A neutral oxygen interstitial defect (Oᵢ) in tetragonal AsBaNb [P4/nmm] (24-atom cell, chemical potentials of the pure elements) was studied in r2SCAN+D3(BJ), where its formation enthalpy equals -4.33 eV. A neutral vacant carbon site (VC) (next to 2 Ta) in triclinic C₃Ta₂Y₂ [P-1] (35-atom cell, chemical potentials of the pure elements) was studied in MACE-MPA-0 (machine-learned potential), where its formation enthalpy equals 1.74 eV. A neutral vacant indium site (VIn) (6-fold site) in monoclinic CdIn₄O₈Zn [C2/m] (28-atom cell, chemical potentials of the pure elements) was studied in r2SCAN+rVV10, where its formation enthalpy equals 9.29 eV. A neutral Ti vacancy (next to 6 C) in Ti4C3O [R-3m] (32-atom cell, from the pure elements) was studied in DFT-r2SCAN, where its formation enthalpy equals 6.98 eV. A neutral vacant copper site (VCu) in tetragonal AlCu₂Te₄Zn [I-42m] (32-atom cell, chemical potentials of the pure elements) was studied in DFT-PBEsol, where its formation enthalpy equals 0.81 eV. A neutral vacant zirconium site (VZr) (site 2 of 4) in monoclinic CHf₄N₇Zr₄ [Cm] (48-atom cell, chemical potentials of the pure elements) was studied in DFT-HSE06 (remark: doubtful: it includes the strain energy of another functional's geometry), where its formation enthalpy equals 2.69 eV. Within MS-B86bl, a neutral vacant iridium site (VIr) in trigonal CuH₆IrK₂ [P-3m1] (60-atom cell, chemical potentials of the pure elements) (remark: doubtful: it includes the strain energy of another functional's geometry) is found to have a formation enthalpy of 4.82 eV. Within DFT-HSE06, a neutral manganese-on-rhodium antisite defect (MnRh) (next to 6 Ga and 2 Mn) in trigonal Ga₂MnRh₃ [P-3m1] (36-atom cell, chemical potentials of the pure elements) (remark: doubtful: it includes the strain energy of another functional's geometry) is found to have a formation enthalpy of 1.67 eV. Within r2SCAN+D3(BJ), a neutral oxygen interstitial defect (Oᵢ) in monoclinic Hf₂Se₃Te [Pm] (24-atom cell, chemical potentials of the pure elements) (remark: doubtful) is found to have a formation enthalpy of -2.14 eV. Within DFT-r2SCAN, a neutral vacant zinc site (VZn) (site 1 of 4) in triclinic CdSeTeZn [P1] (32-atom cell, chemical potentials of the pure elements) is found to have a formation enthalpy of 2.65 eV. A neutral vacant platinum site (Va_Pt) (site 5 of 5) in tetragonal NiPt₁₄V [P4/mmm] (32-atom cell, chemical potentials of the pure elements) was studied in PET-OMat-S (machine-learned potential), where its formation enthalpy equals 1.17 eV. Within rMS-RPBEl, a neutral vacant niobium site (VNb) in tetragonal Nb₂ScSi₂ [P4/mbm] (30-atom cell, chemical potentials of the pure elements) (remark: doubtful: it includes the strain energy of another functional's geometry) is found to have a formation enthalpy of 3.64 eV. A neutral Cl vacancy in Cs2AgFeCl6 [Fm-3m] (40-atom cell, from the pure elements) was studied in DFT-HSE06 (remark: not the ground state; doubtful: it includes the strain energy of another functional's geometry), where its formation enthalpy equals 1.75 eV. A neutral gallium-on-indium antisite defect (GaIn) (site 2 of 2) in monoclinic Ga₂In₃N₈Sc₃ [C2/m] (48-atom cell, chemical potentials of the pure elements) was studied in DFT-PBEsol, where its formation enthalpy equals -0.51 eV. A neutral vacant gallium site (VGa) (site 3 of 8) in monoclinic As₄Ga₈P₃Sb [Pm] (32-atom cell, chemical potentials of the pure elements) was studied in DFT-HSE06 (remark: doubtful: it includes the strain energy of another functional's geometry), where its formation enthalpy equals 3.59 eV. Within DFT-HSE06, a neutral vacant gold site (VAu) (next to 9 Au and 1 Cu) in triclinic Au₁₁CuSr [P-1] (26-atom cell, chemical potentials of the pure elements) (remark: doubtful: it includes the strain energy of another functional's geometry) is found to have a formation enthalpy of 0.83 eV. A neutral O vacancy (next to 1 Se) in CaH4SeO6 [C2/c] (24-atom cell, from the pure elements) was studied in DFT-r2SCAN, where its formation enthalpy equals 1.24 eV. A neutral indium-on-gallium antisite defect (InGa) (4-fold site) in tetragonal Ga₃InMg₄Sr₂ [P-4m2] (30-atom cell, chemical potentials of the pure elements) was studied in DFT-r2SCAN, where its formation enthalpy equals -0.22 eV. A neutral O interstitial in Al8NP7 [P-4m2] (64-atom cell, from the pure elements) was studied in DFT-r2SCAN, where its formation enthalpy equals -2.10 eV. A neutral native calcium interstitial (Caᵢ) in orthorhombic CaZn [Cmcm] (supercell of 24 atoms, under calcium-rich conditions) was studied in DFT-PBEsol, where its formation enthalpy equals 1.75 eV. A neutral vacant zinc site (VZn) in LiNbO3-type O₃PbZn [R3c] (40-atom cell, chemical potentials of the pure elements) was studied in DFT-PBEsol, where its formation enthalpy equals 5.47 eV. Within DFT-HSE06, a neutral oxygen interstitial defect (Oᵢ) in hexagonal In₂PtY₆ [P-62m] (27-atom cell, chemical potentials of the pure elements) (remark: doubtful: it includes the strain energy of another functional's geometry) is found to have a formation enthalpy of -5.87 eV. A neutral vacant titanium site (VTi) (site 2 of 3) in trigonal As₂C₂MnTi₃ [P3m1] (32-atom cell, chemical potentials of the pure elements) was studied in MACE-MPA-0 (machine-learned potential), where its formation enthalpy equals 4.39 eV. Within r2SCAN+rVV10, a neutral sulfur-on-tungsten antisite defect (SW) (site 1 of 2) in orthorhombic MoNbS₈W₂ [Pmm2] (24-atom cell, chemical potentials of the pure elements) (remark: doubtful: it includes the strain energy of another functional's geometry) is found to have a formation enthalpy of 5.77 eV.